{"formula": "hexagonal Y3CuAl3Si2 (10-10) surface", "sg": "P-62m", "case": "5.9 Å slab", "xc": "DFT-LDA", "workfunction [eV]": 3.3}
{"formula": "rhombohedral HfV2MoO6", "sg": "R3", "xc": "HSE06 hybrid DFT", "remark": "doubtful", "maximum site-projected spin moment [Bohr magnetons]": 2.308}
{"formula": "TaNiGa", "case": "slab model of the (110) surface, film thickness ~12 Å", "xc": "DFT (PBEsol)", "electronic density of states near the Fermi level (within about 0.2 eV) [states/eV per atom]": 0.621}
{"formula": "tetragonal TbOCl", "sg": "P4/nmm", "xc": "r2SCAN meta-GGA", "maximum site-projected spin moment [Bohr magnetons]": 5.886}
{"formula": "GdCu4In", "sg": "F-43m", "case": "neutral In vacancy, 24-atom cell", "xc": "HSE12s", "computed E_gap (HOMO-LUMO) [eV]": 0.000, "maximum site-projected spin moment [Bohr magnetons]": 6.961}
{"formula": "rhombohedral GeBi2Se4", "sg": "R-3m", "case": "Bi-site Ti (Ti_Bi), 1 of 8 replaced", "xc": "r2SCAN+rVV10", "unit cell dimension a [Å]": 4.076, "mean distance between the dopant and its 6 nearest neighbours [Å]": 2.678, "relative change in volume per atom [%]": -1.420}
{"formula": "Ruddlesden-Popper Sr3Mn2O7", "case": "neutral Sr monovacancy (V_Sr) (12-fold site), 48-atom host supercell, chemical potentials taken from the elemental phases", "xc": "BEEF-vdW", "remark": "not the ground state; doubtful: it includes the strain energy of another functional's geometry", "formation energy [eV]": 8.5}
{"formula": "cubic Ni6In2C (111) surface", "sg": "Fm-3m", "case": "8.6 Å slab", "xc": "HISS", "workfunction [eV]": 4.9}
{"formula": "cubic Te", "sg": "Pm-3m", "xc": "DFT-LDA", "electronic density of states near the Fermi level (within about 0.4 eV) [states/eV per atom]": 0.585}
{"formula": "GaAl5P6", "sg": "R3", "case": "neutral Ga vacancy, 48-atom cell", "xc": "evGW0@r2SCAN", "computed maximum bandgap in the neighbourhood of the Fermi energy [eV]": 1.500, "computed E_gap (HOMO-LUMO) [eV]": 0.887}
{"formula": "trigonal Ge4Ga4Bi4Se3S", "sg": "P3m1", "xc": "rev-vdW-DF2", "cell volume per atom [Å³/atom]": 28}
{"formula": "BeSe", "sg": "P-3m1", "xc": "rev-vdW-DF2", "cell volume per atom [Å³/atom]": 18}
{"formula": "Nb2Fe3Co", "sg": "R-3m", "xc": "DFT-LDA", "electronic density of states near the Fermi level (within about 0.4 eV) [states/eV per atom]": 1.575, "spin polarization ratio near the Fermi energy [%]": -6.85, "maximum site-projected spin moment [Bohr magnetons]": 1.122}
{"formula": "hexagonal Sc3RuAl3Sn2 (10-10) surface", "sg": "P-62m", "case": "12.0 Å slab", "xc": "r2SCAN meta-GGA", "workfunction [eV]": 3.5}
{"formula": "tetragonal MgZnSn2As4", "sg": "I-4", "xc": "DFT-LDA", "computed E_gap (HOMO-LUMO) [eV]": 0.032}
{"formula": "rhombohedral Pt3NiO8", "sg": "R-3m", "xc": "HSE06 hybrid DFT", "remark": "doubtful: it includes the strain energy of another functional's geometry", "formation energy per atom [eV per atom]": -0.5}
{"formula": "trigonal Ba3LaSn2O9", "sg": "P-3m1", "case": "neutral Ba monovacancy (V_Ba) (site 1 of 2), 30-atom host supercell", "xc": "r2SCAN meta-GGA", "mean outward NN displacement Δr around the defect [Å]": 0.094, "maximum host-atom displacement [Å]": 0.188}
{"formula": "tetragonal HfCu2 (110) surface", "sg": "I4/mmm", "case": "6.9 Å slab", "xc": "v2-sregTM", "electronic density of states near the Fermi level (within about 0.2 eV) [states/eV per atom]": 0.505}
{"formula": "tetragonal YbRhIn5", "sg": "P4/mmm", "xc": "r2SCAN+SOC", "remark": "doubtful", "electronic density of states near the Fermi level (within about 0.4 eV) [states/eV per atom]": 1.394}
{"formula": "tetragonal Ra2MgF6 (100) surface", "sg": "I4/mmm", "case": "4.1 Å slab", "xc": "SOGGA", "electron affinity [eV]": 1.7}
{"formula": "rhombohedral ZrTa3C4", "sg": "R-3m", "case": "neutral Ta monovacancy (V_Ta) (site 2 of 2), 32-atom host supercell", "xc": "r2SCAN meta-GGA", "mean outward NN displacement Δr around the defect [Å]": 0.053, "maximum host-atom displacement [Å]": 0.079}
{"formula": "MgSiO3 ilmenite", "case": "Mg-site Sb (Sb_Mg), 1 of 14 replaced", "xc": "DD-RSH-CAM", "computed E_gap (HOMO-LUMO) [eV]": 3.897, "M_tot per cell [Bohr magnetons]": 1, "maximum site-projected spin moment [Bohr magnetons]": 0.219}
{"formula": "monoclinic LiSbS (100) surface", "sg": "P21/m", "case": "8.8 Å slab", "xc": "r2SCAN meta-GGA", "electron affinity [eV]": 4.0}
{"formula": "monoclinic TlCdFBr2", "sg": "P21/m", "xc": "r2SCAN-L", "remark": "doubtful: it includes the strain energy of another functional's geometry", "formation energy per atom [eV per atom]": -1.5}
{"formula": "orthorhombic NbIr", "sg": "Pmma", "case": "Nb-site Au (Au_Nb) (site 2 of 2), 1 of 12 replaced", "xc": "DFT-LDA", "remark": "doubtful: it includes the strain energy of another functional's geometry", "substitutional energy [eV]": 1.1}
{"formula": "Sr2GeAsSb", "sg": "P-1", "xc": "HSE06 hybrid DFT", "electronic density of states near the Fermi level (within about 0.2 eV) [states/eV per atom]": 0.088}
{"formula": "orthorhombic YScPd (001) surface", "sg": "Pnma", "case": "12.5 Å slab", "xc": "DFT (PBEsol)", "workfunction [eV]": 2.9}
{"formula": "tetragonal In2SbBi (110) surface", "sg": "I-42d", "case": "4.7 Å slab", "xc": "DFT (PBEsol)", "surface energy σ [J m⁻²]": 0.3}
{"formula": "ScAuZnAl", "case": "slab model of the (110) surface, about 9 Å thick, with lithium in place of the outermost zinc", "xc": "DFT (PBEsol)", "⟨d_NN⟩ [Å]": 2.687, "distance between the outermost atomic planes [Å]": 9.194, "distance from a substituted site to the nearest host atom in the film [Å]": 2.739}
{"formula": "CoAg3Zn4", "sg": "P4/mmm", "case": "(110) surface, 8.0 Å film", "xc": "DFT (PBEsol)", "workfunction [eV]": 4.5}
{"formula": "monoclinic Hf3TiMo2C4N2", "sg": "C2", "xc": "TM", "electronic density of states near the Fermi level (within about 0.4 eV) [states/eV per atom]": 0.351}
{"formula": "Hf5In3", "case": "slab model of the (110) surface, roughly 11 Å in thickness, a {100} face of the cubic parent, outermost indium substituted with gallium", "xc": "r2SCAN meta-GGA", "workfunction [eV]": 3.8}